Simulation summary

HfNi₄Al₈ (I4/mmm) by r2SCAN → enthalpy of formation -0.6 eV/atom
baddeleyite-type TaON by r2SCAN+rVV10 → enthalpy of formation -2.2 eV/atom
covellite CuS by PBEsol → enthalpy of formation -0.2 eV/atom; vs experiment: formation enthalpy -53.1 kJ/mol (298 K)
KNiO (C2/m) by r2SCAN+rVV10 → enthalpy of formation -0.9 eV/atom
CsMnF₄ (P4/mbm) by r2SCAN → enthalpy of formation -3.0 eV/atom
Li2TcO3 (C2/m) by r2SCAN → enthalpy of formation -2.0 eV/atom
La₂InSn₂ (P4/mbm) by r2SCAN → enthalpy of formation -0.8 eV/atom
V2H (I41/amd) by r2SCAN → enthalpy of formation -0.2 eV/atom
HfPdGa₅ (P4/mmm) by r2SCAN → enthalpy of formation -0.4 eV/atom
AgCuS (Cmcm) by r2SCAN → enthalpy of formation -0.2 eV/atom
Fe₂VO₅ (C2/c) by r2SCAN+U → enthalpy of formation -1.9 eV/atom
ScNiIn₂ (Cmcm), spin-restricted by r2SCAN → enthalpy of formation -0.4 eV/atom
KNb₃O₆ (Immm) by r2SCAN → enthalpy of formation -2.7 eV/atom
NbPdP₈ (P3̄1c) by PBEsol → enthalpy of formation -0.4 eV/atom
FeF3 (P42/mnm) by r2SCAN+U → enthalpy of formation -2.6 eV/atom; vs experiment: FeF3 (R-3c): formation enthalpy -1042 kJ/mol (298 K)
K₂PdBi₂ (Cmmm) by r2SCAN+rVV10 → enthalpy of formation -0.4 eV/atom
K₃Fe₂F₇ (I4/mmm) by r2SCAN+U → enthalpy of formation -2.8 eV/atom
Rh2PtGa (I4/mcm) by r2SCAN → enthalpy of formation -0.4 eV/atom
Ba₂TcO₃(OH)₂ (P2/m) by r2SCAN → enthalpy of formation -2.1 eV/atom
Hg₂NiWO₆ (P1) by r2SCAN → enthalpy of formation -1.2 eV/atom
Sn(OH)Br (C2/m) by r2SCAN+rVV10 → enthalpy of formation -1.1 eV/atom
Li3Tl2F7 (R3m) by r2SCAN → enthalpy of formation -2.5 eV/atom
VReCl₆ (P3̄1m) by r2SCANh → enthalpy of formation -1.3 eV/atom
Fe₃AlO₆ (Pna2₁) by r2SCAN → enthalpy of formation -2.1 eV/atom